| formula | symmetry | system | functional | remark | result |
|---|---|---|---|---|---|
| Ba₂LuInSe₅ | P2₁, #4 | neutral In antisite on the Lu site, 36-atom cell, μ_i = μ_i(pure element) | r²SCAN+D3(BJ) | - | formation energy E_f 3.82 eV |
| Ba₂In₃Bi₂ | - | thin film exposing the (100) face, ≈12-Å-thick layer with the outermost Bi substituted by As, indices in the ordered crystal's lattice basis | r2SCAN | doubtful | electronic DOS in a window of about ±0.2 eV centered on the Fermi energy 0.365 states/eV per atom |
| SrMgPdAg | R3m | Pt substituting for Pd, 1 in 8 | r²SCAN+rVV10 | - | electronic DOS in a window of about ±0.4 eV centered on the Fermi energy 0.355 states/eV per atom |
| Zr₄Ti₇MnV₄ | I4mm, #107 | - | MACE-MPA-0 (machine-learned potential) | - | Debye temperature (elastic) 310.4 K |
| ZnAlSiN₃ | P1, #1 | substitutional B on the Al site, site fraction 1/6 | SOGGA11 | doubtful: it includes the strain energy of another functional's geometry | substitutional energy 2.00 eV |
| Hf₄InSn(101) | P4/mcc, #124 | slab thickness = 4.3 Å | r2SCAN | - | average distance from each atom to its closest neighbor 2.956 Å; vertical distance between the film's topmost and bottommost nuclei 3.384 Å; shortest nearest-neighbor distance 2.916 Å |
| Ag8Si | C2/m | - | PET-OMat-S (machine-learned potential) | - | volume 17.5 Å^3/atom |
| AgAuIn₂Te₈ | P-1, #2 | - | HSE06 | - | formation energy per atom -0.13 eV/atom |
| La2YRhPd2Sn3 | Amm2 | (010) surface, 19.6 Å film | HISS | doubtful: it includes the strain energy of another functional's geometry | surface energy 1.15 J/m2 |
| Co₈Ni | I4/mmm, #139 | neutral Co-site vacancy (next to 10 Co and 2 Ni), Co-rich limit, 27-atom supercell | HSE06 | doubtful: it includes the strain energy of another functional's geometry | formation energy E_f 1.34 eV |
| Ta₂MoPd(110) | P4/mmm, #123 | slab thickness = 9.1 Å | r2SCAN | - | surface energy 2.32 J/m2 |
| SrLaPSe | R3m, #160 | - | r2SCAN | - | a 4.362 Å; cell parameter along the c axis 21.53 Å |
| Zr2Pt2Ga | C2/c | (010) surface, 8.4 Å film | HSE06 | doubtful: it includes the strain energy of another functional's geometry | surface energy 1.84 J/m2 |
| TaMo7W | Imm2 | - | SevenNet-0 (machine-learned potential) | - | S-wave velocity of the polycrystalline material 1.605 km s⁻¹; Debye temperature (elastic) 214.8 K |
| ScFeAl2 | P4/mmm | (110) surface, 4.1 Å film | HSE06 | doubtful | workfunction 3.55 eV |
| Ba₃Ag₄Sn₂ | C2/m, #12 | - | PET-OMat-S (machine-learned potential) | - | lowest zone-center optical phonon frequency (negative if imaginary) 29.57 1/cm |
| Mo₂Si₃C₅ | Imm2, #44 | - | PBEsol | without LO-TO splitting | highest Γ-point phonon frequency 772 1/cm |
| GeSi₁₁C₂ | Cm, #8 | substitutional N on the C site (site 1 of 2), site fraction 1/6 | LDA | - | electronic DOS in a window of about ±0.4 eV centered on the Fermi energy 0.086 states/eV per atom |
| silver antimonate | C2/m, #12 | neutral O-site vacancy (site 2 of 2), 30-atom cell, μ_i = μ_i(pure element) | r²SCAN+D4 | - | formation energy E_f 3.45 eV |
| Hf₄PtGa₃ | Pmm2, #25 | neutral Ga-site vacancy (site 3 of 3), calculated in a cell of 32 atoms | PBEsol | - | electronic DOS in a window of about ±0.4 eV centered on the Fermi energy 0.661 states/eV per atom |
| Mn₂Fe₂Pd₃ | Imm2, #44 | - | HSE06 | - | magnetic moment per atom 2.05 μ_B/atom |
| In2Ga2S3Se | Cm | - | r²SCAN+D3(BJ) | - | conduction-band effective mass 0.19 m₀ |
| SrAu₂Al₂ | P4/nmm, #129 | neutral Al antisite on the Au site (5-fold site), 40-atom cell, μ_i = μ_i(pure element) | PBEsol | doubtful | formation energy E_f 1.16 eV |
| Sc₄ZrZn | P4/mmm, #123 | - | PBEsol | - | formation energy per atom -0.11 eV/atom |
| AgCu₃Al₃ | R3m, #160 | substitutional Sn on the Al site (next to 3 Ag and 9 Al), doped with 16.7% tin | r2SCAN | - | a 2.830 Å; cell parameter along the c axis 45.92 Å; average of the 12 shortest interatomic distances from the doping site 3.138 Å; relative change in volume per atom 6.752 % |
| UCuGa(11-20) | P6₃/mmc, #194 | slab thickness = 9.1 Å | PBEsol | - | electronic DOS in a window of about ±0.2 eV centered on the Fermi energy 1.584 states/eV per atom; spin polarization around the Fermi energy 49.10 %; largest atomic spin magnetic moment 2.206 μ_B |
| CaNi₂SiAs(100) | I4mm, #107 | slab thickness = 6.0 Å | r²SCAN+rVV10 | - | workfunction 3.98 eV |
| CaCdPH(11-20) | P6₃mc, #186 | slab thickness = 4.2 Å | PET-MAD-S 1.6 (machine-learned potential) | - | surface energy 0.71 J/m2 |
| SrLaRh2N2 | P-4m2 | neutral Sr vacancy, 24-atom cell, from the pure elements | vdW-DF-cx | doubtful: it includes the strain energy of another functional's geometry | formation energy E_f 4.68 eV |
| HfTi₂GeO₈ | Cmmm, #65 | - | HSE06 | - | computed band gap E_g 3.45 eV |
| ThCrS₃(001) | Pnma, #62 | slab thickness = 11.7 Å | PBEsol | not the ground state | average distance from each atom to its closest neighbor 2.444 Å; vertical distance between the film's topmost and bottommost nuclei 10.90 Å; shortest nearest-neighbor distance 2.306 Å |
| Ta3Ru4Al | P4/mmm | - | optB86b-vdW | - | electronic DOS in a window of about ±0.4 eV centered on the Fermi energy 0.591 states/eV per atom |